First-principles data

With r2SCAN+rVV10//rev-vdW-DF2, we obtain for HCOO adsorbed on Ni(111) (surface cell area 0.85 nm²) (remark: not checked against measurements; a forced packing, past saturation; its magnetic state may differ from rev-vdW-DF2's) an integral formation energy per adsorbate at 10.6 nm⁻² coverage, vs. H2O(g), CH4(g) and H2(g) of 1.76 eV.
Calculations on an H atom (of a hydroxyl; nearest O at 1.000 and 1.76 Å; its O has Ga at 1.87 Å (which has 4 O), Zn at 2.09 Å (4 O), Zn at 2.09 Å (4 O)) at interstitial H (charge +1; as a hydroxyl; nearest metals Ga at 2.5 Å, Zn at 2.5 Å, Zn at 2.5 Å, Zn at 2.6 Å and Ga at 3.0 Å) in amorphous InGaZnO4 (a-InGaZnO4) with DFT (r2SCAN) (remark: such values missed their lab check, which had only other elements; a learned potential made the glass) yield a nuclear quadrupole coupling constant C_Q of ²H of 0.195 MHz and a quadrupolar asymmetry of 0.03.
With r2SCAN+rVV10, we obtain for CH3 adsorbed on a free monolayer of MoS2 (coverage 0.72 per nm², intact) (remark: the gap nearly closes, so it's sensitive to the cell and method) a distortion energy of the surface on adsorption of 0.38 eV, an E_def(adsorbate) of 0.24 eV, an adsorbate-surface interaction energy E_int at the adsorbed geometry of -0.85 eV, a nonlocal correlation contribution to the adsorption energy (dispersion) of -0.16 eV, a ΔE_ZPE on adsorption of 0.20 eV and a highest harmonic wavenumber of the adsorbate of 3151 cm-1.
Calculations on Sr-doped monoclinic Hf0.5Zr0.5O2 (P21/c) with Sr on 3.12% of cation sites and charge-compensating vacancies on 1.56% of O sites (coherent with the (001) plane of the polar phase at 0% biaxial strain, in its own most stable orientation, one SQS supercell (Zr16Hf15SrO63)) with DFT-PBEsol (remark: not checked against measurements) yield a shortest pseudocubic lattice parameter of 5.040 Å, a middle pseudocubic lattice parameter of 5.253 Å and a largest of the three pseudocubic cell lengths of 5.287 Å.